Computed values

Calculations on tetragonal disodium selenate (space group I-42m) with GGA-PBEsol yield a calculated min. direct gap of 4.042 eV.
With HSE06, we obtain for TiZrZn2 (space group P4/mmm) (on the lattice of ScZrZn2) a calculated energy gap of 0.00 eV.
Calculations on RbGaSbH (space group P3m1) with GGA-PBEsol yield a V/N of 25.6 Å³ per atom.
Calculations on trigonal Sr2CdI6 (space group P-31m) with HSE06+D3 yield a lowest q = 0 optical phonon frequency ν_opt (minus sign if imaginary) of 17.92 1/cm.
Calculations on monoclinic AlScIn2N4 (space group C2/m) with PET-OMat-S+D3(BJ) (machine-learned potential) (remark: without LO-TO splitting) yield a highest phonon wavenumber at q = 0 (without LO–TO splitting) of 615 1/cm.
Calculations on SrAgNiZn (space group R3m) (on the lattice of SrIrNiZn) with HISS+SOC yield a DOS within ~0.2 eV of E_F of 0.330 states/eV per atom and a mean carrier speed at the Fermi energy of 7.109 10⁵ m/s.
With r²SCAN, we obtain for cubic Zr6CuAg (space group Pm-3) an EPC constant λ of 1.156 and a 300 K electron mean free path of 1.649 nm.
Calculations on cubic VPt2Al (space group Fm-3m) with LDA (VWN) yield a total magnetic moment per atom of 0.41 μB per atom.
Calculations on tetragonal BaSrCa2Sb2O (space group I4mm) (-1.2% biaxial strain in the (001) plane) with SevenNet-0 (machine-learned potential) (remark: without LO-TO splitting) yield a highest phonon wavenumber at q = 0 (without LO–TO splitting) of 239 1/cm.
Calculations on monoclinic trititanium tetranitride (space group C2/m) (on the lattice of Hf3N4) with HSE06 yield a calculated min. direct gap of 1.770 eV.
Calculations on monoclinic Au3Ag2 (space group C2/m) (-2.4% biaxial strain in the (001) plane) with r²SCAN yield a lowest q = 0 optical phonon frequency ν_opt (minus sign if imaginary) of 49.62 1/cm.
Calculations on ScHOSe (space group P21/m) with LDA (remark: doubtful: it includes the strain energy of another functional's geometry) yield a formation energy of -2.02 eV atom⁻¹.
Calculations on MgCdSeS (space group Pc) with r²SCAN yield an average distance from Se to its 4 nearest neighbors of 2.593 Å and an average distance from S to its 4 nearest neighbors of 2.550 Å.
With rev-vdW-DF2, we obtain for cubic Mn2CoAl (space group F-43m) (+1.5% biaxial strain in the (110) plane) a largest atomic spin magnetic moment of 3.054 μB.
With WC, we obtain for TlGeSbBr6 (space group P312) a formation energy of -0.76 eV atom⁻¹.
With GGA-PBEsol, we obtain for tetragonal Ni7PdSi4 (space group I-42m) a V/N of 12.5 Å³ per atom.